DFT results

| Compound | Symmetry | System | Theory | Remark | Result | expt. |
|---|---|---|---|---|---|---|
| cubic Ca2Sn | Fm-3m | - | HSE06 | - | computed smallest direct band-gap energy E_g,dir 1.20 eV | Ca2Sn (PbCl2 type, Pnma): band gap = 0.9 eV |
| Co₄Zn₂GaGe | R3̄m, no. 166 | - | r2SCAN | - | max. atomic moment 0.74 μ_B; magnetisation μ_0M 0.00 T; magnitude of the spin polarization at the Fermi level 0.00 %; energy of the lowest non-ferromagnetic order relative to the ferromagnetic state -14 meV per magnetic atom | - |
| Ba3V2O7 | I4/mmm | - | r²SCAN+rVV10 | - | bulk elastic modulus 137 GPa | - |
| Ag₂HgSiSe₄ | Pc, no. 7 | - | r²SCAN+rVV10 | - | magnetic moment per atom 0.0 μ_B/atom | - |
| SrGe(BO₃)₂ | R3̄, no. 148 | - | the study of doping limits (r²SCAN, against HSE06's band edges) | - | E_C − E_F at the n-type doping limit 1.359 eV; p-type Fermi level limit above E_v 1.57 eV | - |
| CoSnF₆ (011̄2) surface | R3̄, no. 148 | - | r²SCAN+rVV10 | - | electron affinity E_ea calculated with a semilocal XC functional 5.43 eV; IE (semilocal DFT) 7.34 eV | - |
| dicalcium stannate | Pbca, no. 61 | - | TASK | - | computed E_g,dir^TASK − E_g,fund^TASK 0.01 eV | - |
| Er₃Au₄Al₄ | Immm, no. 71 | - | r2SCAN | - | lowest antisite pair formation energy 1.08 eV | - |
| Zr₂PtSi₂ | Immm, no. 71 | - | r2SCAN | - | cell volume per atom 17 Å³/atom | - |
| Ni₁₂CuGe₃ | P4/mmm, no. 123 | - | r2SCAN | the magnetic order is undecided | max. atomic moment 0.67 μ_B; magnetisation μ_0M 0.22 T; magnitude of the spin polarization at the Fermi level 68 %; energy of the lowest non-ferromagnetic order relative to the ferromagnetic state 2 meV per magnetic atom | - |
| K₂Zn₃S₄ | Ibam, no. 72 | - | r2SCAN | - | self-trapped hole level depth 0.86 eV; hole self-trapping energy 0.132 eV | - |
| Bi₁₁CrF₃₆ | C2, no. 5 | - | r²SCAN0 | the magnetic order is undecided | max. atomic moment 2.35 μ_B; magnetisation μ_0M 0.06 T | - |
| CsTaB₂O₆ | Pmn2₁, no. 31 | - | HSE06+D3 | - | computed smallest direct band-gap energy E_g,dir 5.33 eV; computed band gap with SOC 5.01 eV; mass per unit volume 5.01 g cm⁻³; energy above the convex hull of competing phases -5 meV/atom | - |
| Cu₂CdGeTe₃Se | Cm, no. 8 | - | HSE06 with spin-orbit coupling | - | offset of the lowest direct bandgap above the fundamental bandgap (HSE06 hybrid functional with spin–orbit interaction) 0.07 eV; HSE06 band gap reduction due to spin-orbit coupling 0.16 eV | - |
| TbDy2Pd | Pnma | (110) surface | r2SCAN | - | surface energy per unit area 1.1 J/m^2 | - |
| Y2PtSi | Amm2 | - | r2SCAN | - | cell volume per atom 22 Å³/atom | - |
| Hf₂AlN MAX phase | P6₃/mmc, no. 194 | point defect Beᵢ | r2SCAN | - | E_b of one added Be atom 0.06 eV; ΔV_rel(Be_i) 2.6 Å³; ΔM_tot of the cell on adding one Be atom 0.00 μ_B | - |
| Ta₃TeI₃Br₄ | P3m1, no. 156 | - | rev-vdW-DF2 | - | magnetic moment per atom 0.0 μ_B/atom | - |
| rutile SnO2 | P42/mnm | interstitial N | the study of a defect in DD-RSH-CAM (with r²SCAN's lattice and size correction) | - | donor level below the CBM (DD-RSH-CAM) 1.10 eV; acceptor charge transition level (CTL) of the defect above E_V in DD-RSH-CAM 3.88 eV; min(E_T − E_V, E_C − E_T) for the deepest defect level in DD-RSH-CAM 1.89 eV | - |
| AgMnVO₄ | Pnma, no. 62 | - | r²SCAN+U | - | mass per unit volume 5.26 g cm⁻³; energy above the convex hull of competing phases 11 meV/atom | - |
| Ba4MnTiO8 | Cmmm | - | r²SCAN+U | - | cell volume per atom 15 Å³/atom | - |
| SrZrTe3 | Pnma | - | r²SCAN+rVV10 | - | magnetic moment per atom 0.0 μ_B/atom | - |
| (SF6)(SeF6)7 | R-3 | (10-17) surface | r²SCAN+rVV10 | - | surface energy per unit area 0.1 J/m^2 | - |
| Cu₂MoBr₆ | R3̄, no. 148 | - | r²SCAN+rVV10 | - | energy barrier for interlayer sliding 2.19 meV/Å²; interlayer sliding barrier (at the harder gap if there are two) 2.19 meV/Å² | - |